DFT results

Crystal, Symmetry, System, Method, Remark, Result
GaN, -, "Nᵢ, charge 0, spin 1/2, about Cs symmetry, nucleus: N with 1 N at 1.34 Å and 2 Ga at 1.88 to 1.90 Å, part of the defect and with the most spin", r2SCAN on HSE06 geometries, in a test radical the isotropic part was over 25% off the all-electron value, ¹⁴N Fermi contact hyperfine constant 43.4 MHz; ¹⁴N dipolar HFCC A_dip (A∥ = A_iso + 2A_dip) 32.2 MHz
AlN, -, "N_Al, charge -2, spin 1, about Cs symmetry, nucleus: N with 3 Al at 1.79 to 1.80 Å, 2.76 Å from the atom with the most spin, mean of 2 alike", HSE06, -, ¹⁴N Fermi contact hyperfine constant 5.94 MHz; ¹⁴N dipolar HFCC A_dip (A∥ = A_iso + 2A_dip) 1.48 MHz; ¹⁴N NQCC -0.45 MHz; asymmetry parameter of the electric-field-gradient (EFG) tensor 0.63; ∫(ρ↑ − ρ↓) dV over the atom's Voronoi cell 0.053 electrons; l = 0 projected spin population in the atom's PAW sphere 0.005 electrons
beta-N₄Si₃, -, "Tiᵢ, charge 0, spin 1, about Ci symmetry, nucleus: N with 3 Si at 1.73 to 1.74 Å, 3.29 Å from the atom with the most spin, mean of 2 alike", DD-PBE0 on HSE06 geometries, this charge is never the stable one, ¹⁴N Fermi contact hyperfine constant 2.86 MHz; ¹⁴N dipolar HFCC A_dip (A∥ = A_iso + 2A_dip) 0.44 MHz; ¹⁴N NQCC -2.35 MHz; ∫(ρ↑ − ρ↓) dV over the atom's Voronoi cell 0.031 electrons
θ-Al2O3, C2/m, "N on O's site, charge 0, spin 1/2, on the O site with 3 Al at a mean 1.79 Å, about Cs symmetry, nucleus: N with 3 Al at 1.82 to 1.91 Å, part of the defect and with the most spin", HSE06, -, ¹⁴N Fermi contact hyperfine constant 24.0 MHz; ¹⁴N dipolar HFCC A_dip (A∥ = A_iso + 2A_dip) 39.8 MHz; ¹⁴N NQCC 5.63 MHz; asymmetry parameter of the electric-field-gradient (EFG) tensor 0.10; ∫(ρ↑ − ρ↓) dV over the atom's Voronoi cell 0.853 electrons; l = 0 projected spin population in the atom's PAW sphere 0.019 electrons
h-BN, P63/mmc, "vacancy of B, at the measured lattice, charge -2, spin 1/2, about Cs symmetry, nucleus: N with 2 B at 1.39 to 1.40 Å, with the most spin, mean of 2 alike", PBEsol on HSE06 geometries, -, ¹⁴N Fermi contact hyperfine constant 85.4 MHz; ¹⁴N dipolar HFCC A_dip (A∥ = A_iso + 2A_dip) 20.4 MHz; ∫(ρ↑ − ρ↓) dV over the atom's Voronoi cell 0.425 electrons
N₂OSi₂, Cmc2₁, "Cu_Si, charge +1, spin 2, about C1 symmetry, nucleus: N with 2 Si at 1.74 to 1.75 Å and 1 Cu at 1.97 Å, 1.97 Å from the atom with the most spin", PBEsol on HSE06 geometries, -, ¹⁴N Fermi contact hyperfine constant 10.8 MHz; ¹⁴N dipolar HFCC A_dip (A∥ = A_iso + 2A_dip) 5.10 MHz; ¹⁴N NQCC 1.75 MHz; ∫(ρ↑ − ρ↓) dV over the atom's Voronoi cell 0.700 electrons
bixbyite In2O3, Ia-3, "interstitial N, charge +1, spin 1, about C1 symmetry, nucleus: N with 1 O at 1.25 Å and 3 In at 2.25 to 2.42 Å, part of the defect and with the most spin", PBEsol on HSE06 geometries, -, ¹⁴N Fermi contact hyperfine constant 11.3 MHz; ¹⁴N dipolar HFCC A_dip (A∥ = A_iso + 2A_dip) -14.2 MHz; ¹⁴N NQCC 1.90 MHz; ∫(ρ↑ − ρ↓) dV over the atom's Voronoi cell 1.025 electrons
ferroelectric orthorhombic HfO₂, -, "N_O, charge +2, spin 1/2, on the O site with 3 Hf at a mean 2.10 Å, about C1 symmetry, nucleus: N with 1 O at 1.39 Å and 2 Hf at 2.10 to 2.20 Å, part of the defect and with the most spin", r2SCAN on HSE06 geometries, the electron may be partly the host's own; in a test radical the isotropic part was over 25% off the all-electron value, ¹⁴N Fermi contact hyperfine constant 53.4 MHz; ¹⁴N dipolar HFCC A_dip (A∥ = A_iso + 2A_dip) 39.6 MHz
OZn, -, "N_O, charge +1, spin 1, about C1 symmetry, nucleus: N with 4 Zn at 2.01 to 2.25 Å, part of the defect and with the most spin", HSE06, this charge is never the stable one, ¹⁴N Fermi contact hyperfine constant 15.4 MHz; ¹⁴N dipolar HFCC A_dip (A∥ = A_iso + 2A_dip) -17.3 MHz; ¹⁴N NQCC -6.18 MHz; asymmetry parameter of the electric-field-gradient (EFG) tensor 0.05; ∫(ρ↑ − ρ↓) dV over the atom's Voronoi cell 1.430 electrons; l = 0 projected spin population in the atom's PAW sphere 0.030 electrons
4H-CSi, -, "N_C–V_Si center, 4H polytype, charge 0, spin 3/2, on the hexagonal site of C and the quasi-cubic site of Si, about Cs symmetry, nucleus: N with 3 Si at 1.78 Å, part of the defect, 3.47 Å from the atom with the most spin", r2SCAN on HSE06 geometries, a state with opposed spins is lower; not HSE06's ground state; in a test radical the isotropic part was over 25% off the all-electron value, ¹⁴N Fermi contact hyperfine constant 2.65 MHz; ¹⁴N dipolar HFCC A_dip (A∥ = A_iso + 2A_dip) 0.97 MHz
beta-Ga₂O₃, C2/m, "C_O–N_O center, charge 0, spin 1/2, on the O site with 3 Ga at a mean 1.87 Å and the O site with 3 Ga at a mean 1.87 Å, about Cs symmetry, nucleus: N with 1 C at 1.43 Å and 3 Ga at 1.97 to 2.06 Å, part of the defect, 1.43 Å from the atom with the most spin", DD-PBE0 on HSE06 geometries, this charge is never the stable one, ¹⁴N Fermi contact hyperfine constant 3.23 MHz; ¹⁴N dipolar HFCC A_dip (A∥ = A_iso + 2A_dip) 7.87 MHz; ∫(ρ↑ − ρ↓) dV over the atom's Voronoi cell 0.144 electrons
GaInO₄Zn, P2/m, "N_O–Sn_Ga center, Ga and Zn ordered in rows, charge +1, spin 1/2, on the O site with 2 Ga and 2 Zn at a mean 2.03 Å, about C1 symmetry, nucleus: N with 1 Ga at 1.92 Å, 1 Zn at 1.98 Å and 1 Sn at 2.03 Å, part of the defect and with the most spin", HSE06, -, ¹⁴N Fermi contact hyperfine constant 30.1 MHz; ¹⁴N dipolar HFCC A_dip (A∥ = A_iso + 2A_dip) 38.8 MHz; ¹⁴N NQCC 4.19 MHz; asymmetry parameter of the electric-field-gradient (EFG) tensor 0.47; ∫(ρ↑ − ρ↓) dV over the atom's Voronoi cell 0.833 electrons; l = 0 projected spin population in the atom's PAW sphere 0.021 electrons
α-quartz O₂Si, -, "N_O, charge 0, spin 1/2, about C1 symmetry, nucleus: N with 2 Si at 1.70 to 1.71 Å, part of the defect and with the most spin", PBEsol on HSE06 geometries, -, ¹⁴N Fermi contact hyperfine constant 17.1 MHz; ¹⁴N dipolar HFCC A_dip (A∥ = A_iso + 2A_dip) 36.7 MHz; ¹⁴N NQCC 5.44 MHz; ∫(ρ↑ − ρ↓) dV over the atom's Voronoi cell 0.814 electrons